Simulation summary

| Crystal | Symmetry | Case | Theory | Seebeck coefficient with 10²¹ holes per cm³ at 600 K from the bands alone [μV/K] | Conductivity mass with 10²¹ holes per cm³ at 600 K [mₑ] | Complexity factor with 10²¹ holes per cm³ at 600 K | Peak power factor with holes at 600 K for 10 fs [μW/(cm K²)] | Peak power factor with holes at 600 K for 10 fs along the best axis [μW/(cm K²)] | Ratio of the best axis's peak power factor with holes at 600 K to the worst axis's at that doping |
|---|---|---|---|---|---|---|---|---|---|
| ruthenium disulfide | Pnnm | temperature: 600, bands: hse06, doping: 21 | Boltzmann transport at a constant relaxation time (r2SCAN's bands fitted to HSE06's, with spin-orbit coupling) | 176 | 1.04 | 7.1 | 83.3 | 124.6 | 2.1 |